Computed values

Task: estimate the HSE06 result for an As vacancy near the interface of Al0.25Ga0.75As strained in-plane to the GaAs(001) lattice (d_int = 2.1 Å in Al0.25Ga0.75As (interface #1), 1NN shell: 1 Al, 3 Ga) (remark: one site in one model; not converged with the cell's size; this method missed its lab check; includes rebonding).
Answer: ΔQ (+1/-1) 10.4 amu^½ Å

Task: estimate the HSE06 result for Sn on Si's site next to interstitial C in diamond cubic Si in Fd-3m (net spin 0 μB at charge 0 and 1 μB at charge -1).
Answer: ΔQ (0/-1) 1.37 amu^½ Å and max. atomic displacement, 0/-1 0.12 Å

Q: What does HSE06 give for a technetium dopant on a zirconium site in monoclinic zirconium dioxide in P2_1/c (net magnetization 0 μB (q = +3), 1 μB (q = +2))?
A: The ΔQ (+3/+2) is 1.98 amu^½ Å and the max. atomic displacement, +3/+2 is 0.17 Å.

Task: estimate the HISS result for a selenium dopant on an oxygen site in monoclinic gallium(III) oxide (O site surrounded by 3 Ga atoms averaging 1.91 Å away, m_tot(q = +2) = 0 μB, m_tot(q = +1) = 1 μB) (remark: one charge is never the lowest (negative U)).
Answer: ΔQ (+2/+1) 5.65 amu^½ Å and max. atomic displacement, +2/+1 0.72 Å

Task: estimate the HSE06 result for zinc on the hafnium site near the interface of a-HfO2 on a-InGa3Zn2O8 (2.5 Å from interface 2 in a-HfO2, coordinated by 6 O) (remark: one site in one model; includes a wider rearrangement of the stack; involves a charge at which the stack's own anions bond to each other; not converged with the cell's size; this method missed its lab check; includes rebonding).
Answer: ΔQ (0/-2) 21.1 amu^½ Å

Task: estimate the HISS result for Y on Al's site in wurtzite AlN in P63mc (net spin 1 μB at charge +1 and 0 μB at charge 0).
Answer: ΔQ (+1/0) 1.74 amu^½ Å and max. atomic displacement, +1/0 0.16 Å

Task: estimate the HSE06 result for a nickel dopant on a zinc site in ZnTe (zinc telluride) (net magnetization 2 μB (q = 0), 1 μB (q = -1)).
Answer: ΔQ (0/-1) 2.88 amu^½ Å and max. atomic displacement, 0/-1 0.12 Å

Task: estimate the HSE06 result for a phosphorus dopant on a silicon site neighboring a carbon-on-silicon antisite in 4H-silicon carbide (kk configuration on Si sites, total magnetic moment 0 μ_B for q = +1 and 1 μ_B for q = 0) (remark: one charge is never the lowest (negative U)).
Answer: ΔQ (+1/0) 2.77 amu^½ Å and max. atomic displacement, +1/0 0.51 Å

Q: What does HSE06 give for a silicon dopant on an aluminum site in corundum (aluminum oxide) (net magnetization 0 μB (q = -1), 1 μB (q = -2)) (remark: it has rearranged away from the named sites)?
A: The ΔQ (-1/-2) is 3.45 amu^½ Å and the max. atomic displacement, -1/-2 is 0.40 Å.

Task: estimate the HISS result for Sn on Ga's site next to interstitial H in wurtzite GaN in P63mc (net spin 1 μB at charge +1 and 0 μB at charge 0, in a metastable form at charge +1) (remark: one charge is never the lowest (negative U)).
Answer: ΔQ (+1/0) 2.06 amu^½ Å and max. atomic displacement, +1/0 0.30 Å

Task: estimate the r2SCAN result for the hydrogen interstitial neighboring a titanium dopant on a hafnium site in monoclinic hafnia in P2_1/c (spin-polarized, total moment 1 μB at charge state 0 and 0 μB at charge state -1, not the lowest-energy structure but a metastable one at charge state 0) (remark: one charge is never the lowest (negative U)).
Answer: ΔQ (0/-1) 5.01 amu^½ Å and max. atomic displacement, 0/-1 1.05 Å

Task: estimate the r2SCAN result for a silicon dopant on a hafnium site in ordered Hf0.5Zr0.5O2 in Pc (spin-polarized, total moment 0 μB at charge state 0 and 1 μB at charge state -1, not the lowest-energy structure but a metastable one at charge state -1) (remark: it has rearranged away from the named sites).
Answer: ΔQ (0/-1) 2.16 amu^½ Å and max. atomic displacement, 0/-1 0.21 Å

Q: What does DD-r2SCAN give for a technetium dopant on a silicon site in alpha-quartz silicon dioxide (net magnetization 2 μB (q = +1), 1 μB (q = 0)) (remark: the spin is unsure)?
A: The ΔQ (+1/0) is 2.73 amu^½ Å and the max. atomic displacement, +1/0 is 0.31 Å.

Task: estimate the DD-r2SCAN result for C on Ge's site next to P on Ge's site in diamond-cubic Ge in Fd-3m (net spin 0 μB at charge +1 and 1 μB at charge 0) (remark: the pair isn't bound at some charges).
Answer: ΔQ (+1/0) 6.54 amu^½ Å and max. atomic displacement, +1/0 0.73 Å

Task: estimate the DD-r2SCAN result for a zinc-on-gallium antisite neighboring a nitrogen dopant on an oxygen site in InGaZnO4 (IGZO) in P2/m (cation-ordered model, O sublattice site surrounded by 2 Ga + 2 Zn at 1.99 Å on average, spin moment 2 μB at charge +2 and 1 μB at charge +1, higher-energy local minimum at charge +1) (remark: one charge is never the lowest (negative U)).
Answer: ΔQ (+2/+1) 3.35 amu^½ Å and max. atomic displacement, +2/+1 0.21 Å

Task: estimate the r2SCAN result for a rhodium dopant on a titanium site in tetragonal STO in I4/mcm (net magnetization 1 μB (q = 0), 0 μB (q = -1)) (remark: depends on the cell's size; may include a distortion of the host itself).
Answer: ΔQ (0/-1) 1.48 amu^½ Å and max. atomic displacement, 0/-1 0.06 Å

Q: What does DD-r2SCAN give for a phosphorus-on-indium antisite in InP (indium(III) phosphide) (net magnetization 0 μB (q = +2), 1 μB (q = +1))?
A: The ΔQ (+2/+1) is 3.87 amu^½ Å and the max. atomic displacement, +2/+1 is 0.31 Å.

Q: What does HISS give for the hydrogen interstitial neighboring a molybdenum dopant on an indium site in bixbyite indium(III) oxide (In site surrounded by 6 O atoms averaging 2.19 Å away, m_tot(q = +3) = 1 μB, m_tot(q = +2) = 2 μB) (remark: the pair isn't bound at some charges)?
A: The ΔQ (+3/+2) is 2.13 amu^½ Å and the max. atomic displacement, +3/+2 is 0.20 Å.

Task: estimate the HSE06 result for an O vacancy near the interface of HfO2/SiO2 on Si(001) (model 2) (d = 2.8 Å into a-SiO2 from the second SiO2–HfO2 interface (#3), 2 Si nearest neighbours) (remark: one site in one model; one charge is only metastable; the carrier is trapped on other atoms nearby; its rebonding leaves an atom further out short of a bond; the defect moves or rebonds away from this site; not converged with the cell's size; this method missed its lab check; includes rebonding).
Answer: ΔQ (+1/0) 18.9 amu^½ Å

Q: What does HSE06 give for a niobium dopant on a cadmium site in CdTe (cadmium telluride) (net magnetization 1 μB (q = +2), 2 μB (q = +1))?
A: The ΔQ (+2/+1) is 3.04 amu^½ Å and the max. atomic displacement, +2/+1 is 0.08 Å.

Task: estimate the HSE06 result for N-on-O substitution close to the Al2SiO5/GaN(0001) heterointerface (a-Al2SiO5 on Ga-face GaN(0001), interface 1, 0.8 Å into the a-Al2SiO5, 2 Al + 1 Ga neighbours) (remark: one site in one model; not converged with the cell's size; this method missed its lab check; includes rebonding).
Answer: ΔQ (+2/0) 11.5 amu^½ Å

Task: estimate the DD-r2SCAN result for the nitrogen interstitial in diamond (carbon) (net magnetization 1 μB (q = 0), 0 μB (q = -1)).
Answer: ΔQ (0/-1) 0.24 amu^½ Å and max. atomic displacement, 0/-1 0.02 Å

Task: estimate the HSE06 result for a carbon dopant on an oxygen site in ZnO (zinc(II) oxide) (spin-polarized, total moment 0 μB at charge state +6 and 1 μB at charge state +5, not the lowest-energy structure but a metastable one at charge state +6) (remark: one charge is never the lowest (negative U); an unsure charge correction).
Answer: ΔQ (+6/+5) 9.89 amu^½ Å and max. atomic displacement, +6/+5 0.83 Å

Q: What does HSE06 give for the C vacancy near the interface of a SiO2 layer on 4H-SiC(1-100) (d = 0.2 Å into 4H-SiC (interface 1), bonds to 1 O + 3 Si) (remark: one site in one model; one charge is only metastable; the defect moves or rebonds away from this site; its rebonding leaves an atom further out short of a bond; this method missed its lab check; includes rebonding)?
A: The ΔQ (+2/+1) is 4.9 amu^½ Å.